With hybrid DFT (HSE06), we obtain for the H_i-Mg_Hf complex in monoclinic HfO2 a metastable charge-state transition level (0/−) referenced to the VBM of 0.70 eV, a metastable charge-state transition level (0/−) under the CBM of 4.99 eV, a metastable charge-state transition level (2−/3−) referenced to the VBM of 3.53 eV and a metastable charge-state transition level (2−/3−) under the CBM of 2.16 eV.